DFT results

Calculations on the gas-phase protolysis WH2Cp2 + N2H4 → WH(NH2NH)Cp2 + H2 with PBE0-D3(BJ)//ωB97X-D3(BJ) (remark: the same calculation in ωB97M-V missed its lab check on activation energies) yield an activation enthalpy at 298 K relative to the separated reactants on the singlet surface of 243.7 kJ/mol.